DFT results

We ran PBEsol on CsZr4N5 in R-3m and found that its heat of formation is -1.56 eV atom⁻¹.
When Co2Nb3TaSi4 in Pmm2 is calculated with r2SCAN, the heat of formation is -0.67 eV atom⁻¹.
We ran r²SCAN+U on LiCuFe4O8 in P43212 and found that its heat of formation is -1.60 eV atom⁻¹.
When La11LuRu36Si23C in Amm2 is calculated with r2SCAN, the heat of formation is -0.65 eV atom⁻¹.
We ran r2SCAN on MgGeN2 in P-6 and found that its heat of formation is -0.56 eV atom⁻¹.
When Cs5SbO5 in Pna21 (no spin) is calculated with r2SCAN, the heat of formation is -1.53 eV atom⁻¹.
We ran r2SCAN on MgLiCs13Ge16 in P21/c and found that its heat of formation is -0.32 eV atom⁻¹.
We ran r2SCAN on Mg4Ca5N6 in P21/c and found that its heat of formation is -0.90 eV atom⁻¹.
When Th2Zn6Lu2O6S7 in P3m1 is calculated with r2SCAN, the heat of formation is -2.29 eV atom⁻¹.
When Y2Ba3O6 in Cmce is calculated with r2SCAN, the heat of formation is -3.24 eV atom⁻¹.
We ran revTPSS on TaTiC2 in I41/amd and found that its heat of formation is -0.90 eV atom⁻¹.
When ThSc2KTe2 in P4/mmm is calculated with r2SCAN, the heat of formation is -0.94 eV atom⁻¹.
When AlCaLiN2 in P-1 is calculated with r2SCAN, the heat of formation is -1.21 eV atom⁻¹.
We ran PBEsol on Ta2Ir2AlSb in I-42d and found that its heat of formation is -0.57 eV atom⁻¹.
When Hf7NiO16 in C2/c is calculated with r2SCAN, the heat of formation is -3.35 eV atom⁻¹.
We ran r2SCAN on CuIr2La3 in Pnma and found that its heat of formation is -0.62 eV atom⁻¹.